Calculated properties

At the r2SCAN meta-GGA level, the 24 In atoms in melt-quenched amorphous InGaZnO4 (quench rate 3 K/ps) (defect-free, melt-quenched sample 1) (remark: such values missed their lab check, which had only other elements; a learned potential made the glass) shows a mean size of the quadrupole coupling C_Q of ¹¹⁵In (over all) of 206 MHz, a mean size of the quadrupole coupling C_Q of ¹¹⁵In (over the 11 bonded to 5 O) of 235 MHz and a mean size of the quadrupole coupling C_Q of ¹¹⁵In (over the 12 bonded to 6 O) of 180 MHz.